Calculated properties

Pt<sub>6</sub>GeSi<sub>2</sub> [Cmcm]; DFT-r2SCAN; density of states within about 0.4 eV of the Fermi level: 0.257 states/eV per atom; energy relative to the Fmmm order: -4.810 meV/atom
ZnAs2 [Pa-3]; DFT-HSE06; density of states within about 0.4 eV of the Fermi level: 0.466 states/eV per atom
Sn<sub>7</sub>Ge<sub>5</sub>Si<sub>2</sub> [Cm]; N12; density of states within about 0.4 eV of the Fermi level: 0.079 states/eV per atom
Al<sub>5</sub>Mo [P321]; HSE12s; density of states within about 0.4 eV of the Fermi level: 0.193 states/eV per atom
Cu<sub>9</sub>NiPt<sub>2</sub> [Cmmm], +1.5% equibiaxial strain in (001); DFT-HSE06; density of states within about 0.4 eV of the Fermi level: 0.294 states/eV per atom
NiSe<sub>2</sub> [Pa-3]; DFT-HSE06; density of states within about 0.4 eV of the Fermi level: 0.511 states/eV per atom
Al<sub>6</sub>Au<sub>5</sub>Ag<sub>3</sub> [Amm2], under 10 GPa; DFT-PBEsol (remark: doubtful); density of states within about 0.4 eV of the Fermi level: 0.176 states/eV per atom
InAlCu<sub>4</sub>S<sub>6</sub> [Cm], uniaxial strain ∥ [001]: +2%, transverse dimensions constant; HISS; density of states within about 0.4 eV of the Fermi level: 0.384 states/eV per atom; energy relative to the unstrained cell: 2.777 meV/atom; uniaxial stress, positive in tension: 2.340 GPa